free-standing (101) slab of tetragonal (P42/nmc) ZrO₂ with 6 cation layers, indices referred to a 3.6 × 3.6 × 5.2 Å cell, clean surfaces, 1 Sr substituting for Zr and 1 O vacancy per 45 Å² surface cell, dopants in the second cation layer from the surface by PBEsol on r2SCAN+rVV10 geometries (remark: the same calculation in r2SCAN+rVV10 missed its lab check; the doped film is only metastable with the dopants in the middle) → segregation energy from the film's middle (negative if favorable) -0.742 eV per Sr